orthorhombic silver thioaluminate (AgAlS<sub>2</sub>) in Pna2<sub>1</sub>, (010)-oriented surface, 15.7 Å film; r2SCAN+D4; VBM depth below vacuum: 6.30 eV
monoclinic Cu<sub>2</sub>ZnGeTe<sub>4</sub> in C2; HSE06; calculated E<sub>gap</sub>: 0.49 eV
La2Se3 in P21/m, (010) surface, 10.6 Å film; HSE06; surface energy γ: 0.67 J m⁻²
PdIn2, (111) film, about 7 Å thick; OFR2; calculated E<sub>gap</sub>: 0.00 eV
tetragonal Ag<sub>5</sub>Cu in P4/mmm, Ag<sub>i</sub><sup>0</sup> center, 24-atom cell; PBEsol; DOS near E<sub>F</sub> (about ±0.4 eV): 0.258 states/eV per atom
monoclinic In<sub>5</sub>NP<sub>3</sub>As in Cm; PBEsol; ΔH<sub>f</sub>: -0.09 eV per atom
tetragonal La<sub>2</sub>IrPt<sub>3</sub>Si<sub>4</sub> in P-4m2, La<sub>Pt</sub><sup>0</sup> center (4-fold site), 40-atom cell; r2SCAN-L; DOS near E<sub>F</sub> (about ±0.4 eV): 0.444 states/eV per atom
rhombohedral MoBiF<sub>6</sub> in R-3, Pb<sub>Bi</sub> center, 1 in 4; AM05 (remark: doubtful: it includes the strain energy of another functional's geometry); substitution energy: -0.86 eV
orthorhombic Pd<sub>2</sub>Bi(110) surface in Cmc2<sub>1</sub>, 10.1 Å film; PET-MAD-S 1.6 (machine-learned potential); surface energy γ: 0.53 J m⁻²
triclinic IrTe2 in P-1; HSE06 (remark: doubtful: it includes the strain energy of another functional's geometry); ΔH<sub>f</sub>: -0.40 eV per atom
LaRh3Ga2 in P6/mmm, neutral La vacancy, 36-atom cell, from the pure elements; PET-OMAD-S (machine-learned potential); formation energy E<sub>f</sub>: 4.02 eV
Cs5CuSb2 in R-3m, (11-20) surface, 6.3 Å film; PBEsol; VBM depth below vacuum: 1.62 eV
rhombohedral Mg<sub>8</sub>N<sub>4</sub>HF<sub>3</sub> in R-3m; PBEsol; strong optical absorption onset E<sub>onset</sub> at 10 μm⁻¹: 3.457 eV; optical reflectance for 589 nm light: 16.24 %; optical constant n at 589 nm: 2.344; extinction coefficient k at 589 nm: 0.108; optical constant n at 193 nm: 2.057; extinction coefficient k at 193 nm: 0.767
hexagonal CaSb(10-10) surface in P6<sub>3</sub>/mmc, 12.3 Å film; MS-PBEl (remark: doubtful: the cells may differ in a second way, such as a distortion that only some of them made, so their differences needn't come from the stated change); surface energy γ: 0.41 J m⁻²
Sc2NiAl4Si2 in I4/mmm, (101) surface, 7.8 Å film; vdW-DF3-opt2; WF: 4.39 eV
tetragonal Zr<sub>2</sub>Ir<sub>6</sub>B in P4/mmm, Sc<sub>Zr</sub> center, 1 in 8; PBEsol; substitution energy: 0.15 eV
orthorhombic WV<sub>2</sub>IrO<sub>8</sub>(010) surface in Imm2, 9.9 Å film; r2SCAN; magnetic moment: 0.19 Bohr magnetons per atom
tetragonal silver antimony disulfide (AgSbS<sub>2</sub>) in P4mm; MACE-MPA-0 (machine-learned potential); ΔH<sub>f</sub>: -0.14 eV per atom; vs experimental value: AgSbS2 (phase not stated): formation enthalpy = -103 kJ/mol (298 K, EMF)
cubic MgLaCuZn(110) surface in F-43m, 9.7 Å film; r2SCAN; average nearest-neighbor distance: 2.788 Å; film thickness (nucleus to nucleus): 7.896 Å; minimum atomic pair distance r<sub>min</sub>: 2.719 Å
rhombohedral ZrTi<sub>6</sub>Sn<sub>4</sub> in R-3m; OFR2; mean atomic volume: 18.9 Å³/atom
LiNbO3-type zinc metagermanate; HSE06; calculated largest eigenvalue gap in the neighborhood of the Fermi level: 3.712 eV; calculated energy gap between occupied and unoccupied states: 3.712 eV
monoclinic Rb<sub>2</sub>Li<sub>2</sub>ThO<sub>4</sub> in C2/m, N<sub>O</sub> center (4-fold site), 1 in 16; r2SCAN+D4 (remark: doubtful: it includes the strain energy of another functional's geometry); substitution energy: 5.35 eV
cubic Cs<sub>3</sub>RbPb<sub>4</sub>Br<sub>12</sub> in Im-3m; PBEsol (remark: doubtful: the cell and its end members may not have kept one structure); alloy formation enthalpy from the Pm-3m parent compounds CsPbBr<sub>3</sub> and RbPbBr<sub>3</sub>: -0.029 meV atom⁻¹
hexagonal CaLaPt<sub>4</sub>In<sub>2</sub> in P-6m2, Pd<sub>Pt</sub> center (next to 3 Ca, 3 In, 1 La and 4 Pt), 1 in 16; HSE12s; DOS near E<sub>F</sub> (about ±0.4 eV): 0.363 states/eV per atom